Simulation summary

Crystal	Space group	Method	Remark	Net magnetic moment [μB per atom]
Hf₆PtSn₂	P6̄2m	r2SCAN	-	0.0
KCuPdSe5	P21/m	r2SCAN	-	0.0
Mn₂Si	P6₃/mmc	r2SCAN	-	2.0
InNSc₂	P6₃/mmc	PBEsol	-	0.0
Fe₆GeV	R3̄m	r2SCAN	-	1.7
Ba3CaSn2O6	P-3m1	r2SCAN	-	0.0
CuHo₂KSe₄	Cmcm	r2SCAN+rVV10	4f moments left out	0.0
Ba2DyBiO6	C2/m	r2SCAN	4f moments left out	0.0
IrLaNSi	P4/nmm	r2SCAN	-	0.0
Al₂GeI₈	C2/m	r2SCAN+rVV10	-	0.0
Ni₂O₇V₂	P2₁/c	r2SCAN+U	the magnetic order is undecided	0.0
In₂O₆SnZn	R3	r2SCAN+rVV10	-	0.0